DFT results

PBEsol gives Zr3Ti5N8 (R-3m, rhombohedral) a single-crystal elastic constant C33 of 477.7 GPa, a single-crystal elastic constant C44 of 210.9 GPa and a Hill-averaged Poisson ratio of 0.240.
rVV10 predicts that MnAlSi (I4mm, tetragonal) has a single-crystal elastic constant C33 of 281.4 GPa, a single-crystal elastic constant C44 of 184.2 GPa, a Hill-averaged Poisson ratio of 0.182, an aggregate compressional wave velocity VP of 8.415 km/s, a transverse sound velocity vt of the polycrystalline aggregate of 5.247 km/s and an elastic-constant Debye temperature TD of 746.7 K.